Within MACE-MPA-0+D3(BJ) (machine-learned potential), InGaS2Se in #36 is found to have a volume of 23.0 Å³ per atom.
Within PBEsol, Ca4Cu8GaGeAs6 in I-42m is found to have a volume of 17.0 Å³ per atom.
TaRuCo2 in #139 (under biaxial strain of -1.6% in the (001) plane) was studied in r2SCAN, where its calculated band gap equals 0.00 eV.
Within r2SCAN, VPt3 in #59 (constrained to the NbPt3 lattice) is found to have a density of states within about 0.2 eV of the Fermi level of 0.888 states/eV per atom.